Compound; Space group; Method; Theoretical electronic band gap [eV]
NbBiNa₂O₆; R3; r²SCAN; 2.0